First-principles data

formula; symmetry; system; method; result
orthorhombic Zr2N; #58; -; DFT (PBEsol); electron-phonon resistivity at 300 K 22.8 uOhm cm
Ta6C5; C2/m; +2% biaxial strain in the (001) plane, other dimensions held; DFT (r2SCAN); "average nearest-neighbor distance ⟨dNN⟩ 2.164 angstrom; smallest first-neighbour distance of carbon 2.128 angstrom; d_max from C to its first coordination shell 2.291 angstrom"